DFT results

## β-Ga2O3 (space group C2/m), Ag on Ga's site, charge +1, spin 1/2, on the Ga site with 6 O at a mean 2.00 Å, about C1 symmetry, nucleus: Ga with 6 O at 1.91 to 2.13 Å, 1.95 Å from the atom with the most spin
HSE06 results
⁶⁹Ga quadrupole coupling constant: 8.35 MHz
asymmetry of the EFG tensor: 0.09
atomic spin population (Voronoi partitioning): -0.002 electrons
s-projected spin magnetization within the atom's PAW sphere: -0.002 electrons
Np↑ − Np↓ in the atom's PAW sphere: -0.002 electrons
atomic d spin population ρd (PAW sphere): 0.001 electrons

## wurtzite gallium(III) nitride, Ir interstitial defect, charge +2, spin 1/2, about Cs symmetry, nucleus: Ga with 4 N at 1.95 to 1.97 Å, 3.64 Å from the atom with the most spin
DD-PBE0 on HSE06 geometries results
remark: this charge is never the stable one
⁶⁹Ga quadrupole coupling constant: -6.93 MHz
atomic spin population (Voronoi partitioning): 0.000 electrons